DFT results

crystal & system & theory & remark & lower limit of log10 of the uptake-rate ratio Ru(0001)/SiO$_2$ at 150 °C & lower limit of log10 of the uptake-rate ratio Ru(0001)/SiO$_2$ at 250 °C & lower limit of log10 of the uptake-rate ratio Ru(0001)/SiO$_2$ at 350 °C & upper limit of log10(R_Ru(0001)/R_SiO$_2$) for uptake at 150 °C & upper limit of log10(R_Ru(0001)/R_SiO$_2$) for uptake at 250 °C & upper limit of log10(R_Ru(0001)/R_SiO$_2$) for uptake at 350 °C \\
\hline
bare ruthenium(0001) versus amorphous SiO$_2$, OH coverage 4.1 nm⁻² & initial uptake of RuO4 after the inhibitor benzotriazole (100 Pa; a layer with a one-molecule gap in each cell wherever it stays), precursor gas at 10 Pa & transition-state theory on rev-vdW-DF2//r2SCAN+rVV10 (no better than guessing on published processes) & this method missed its lab check on sticking probabilities; first steps on ideal surfaces, not a film's selectivity; one patch of a glass that a learned potential made; the limits are for a further step that takes 1 s or no time; the slab has a lower form; this approach missed its lab check on selectivity; uptake on Ru(0001) may be too high; uptake on SiO2 is rough & 7.8 & 7.0 & 6.4 & 9.9 & 11.1 & 11.9 \\